With HSEsol+SOC, we obtain for Ti<sub>3</sub>Se<sub>2</sub>Te<sub>4</sub> (space group P-3m1, trigonal) a N(E) within ~0.2 eV of E<sub>F</sub> of 0.320 states/eV per atom. With HSE06+D3(BJ), we obtain for ZrTaSn<sub>2</sub>S<sub>8</sub> (space group P2/m, monoclinic) a N(E) within ~0.4 eV of E<sub>F</sub> of 0.116 states/eV per atom. Calculations on InGaS<sub>3</sub> (space group P6<sub>1</sub>, hexagonal) (at 4.5 GPa) with GAM yield a harmonic mean of the directional hole effective masses of 1.548 m₀. With mBEEF, we obtain for NiPtIn3 (space group P2/m) a N(E) within ~0.2 eV of E<sub>F</sub> of 0.263 states/eV per atom. Calculations on Ba<sub>2</sub>N<sub>6</sub>BrCl (space group Pm, monoclinic) with GLLB-SC yield a calculated direct gap E<sub>g</sub>,dir of 6.979 eV. With PBEsol, we obtain for TaNb<sub>2</sub>Ru<sub>8</sub>Co (space group Cm, monoclinic) (-1.5% biaxial strain in the (001) plane, other dimensions held) a calculated energy gap of 0.00 eV. With r2SCAN, we obtain for Rb2NaFeBr6 (space group Fm-3m) (remark: not the ground state) a magnetic moment of 0.50 μB per atom. With PBEsol+DMFT, we obtain for Lu<sub>3</sub>IrCo<sub>2</sub> (space group P-3m1, trigonal) a maximum PM-phase persistent d-shell moment of 0.494 Bohr magnetons, a maximum equal-time d-shell moment of 1.486 Bohr magnetons and an effective mass enhancement of 1.756.